Simulation summary

K3BAs2 in C2/c, (110) surface, 12.6 Å film; HLE16; theoretical energy gap 1.93 eV
MgAg2SnSe4 in I-42m; LMBJ; theoretical energy gap 0.99 eV
MgZnSi2O6 in C2/c, (001) surface, 5.0 Å film; HSE06; theoretical energy gap 4.55 eV
TiNb2WCo2 in I4mm; PBEsol; theoretical energy gap 0.00 eV
LaO2 in C2/m, (010) surface, 6.1 Å film; PBEsol; theoretical energy gap 2.25 eV
InSiTe3 in P-31m, freestanding sheet, thickness of 3 layers; HSE06+D3; theoretical energy gap 1.18 eV
InAl2B2As5 in Cm, (010) surface, 7.5 Å film; HISS; theoretical energy gap 1.80 eV
(1 0 1)-oriented Ba3Mg2 surface in P4/mmm, 8.4 Å slab; r²SCAN+SOC; theoretical energy gap 0.00 eV